* AlGa4NP4 (R3m), (0001) biaxial strain, ε = -3%: HSE06 volume 17.5 Å³/atom
* Li8AgAuBr6 (Immm): HSE06 volume 20.6 Å³/atom
* UFe4Si4 (I4/m): PBEsol (remark: not the ground state) volume 13.1 Å³/atom
* TiFe6Ge4Si2 (P6/mmm), +1.5% uniaxial strain along [1-100]: r2SCAN (remark: doubtful: this method may have relaxed the cell to another structure than the given one) volume 13.2 Å³/atom